DFT results

Task: estimate the r²SCAN+D3(BJ) result for ReMo2S3Se2Te (space group Cm).
Answer: mean atomic volume 20 Å³ per atom

Q: What does r²SCAN give for Lu3Se2SF3 (space group R32)?
A: The mean atomic volume is 17 Å³ per atom.